Task: estimate the r²SCAN result for a neutral vacancy on the Si sublattice (site 7 of 8) in orthorhombic GeSi11 [Fmm2] (germanium-rich, 36 atoms/cell).
Answer: formation energy 3.71 eV

Q: What does r²SCAN give for Mo incorporated on the Fe sublattice in B2 CoFe (1/16 substitution)?
A: The substitution energy is 1.37 eV.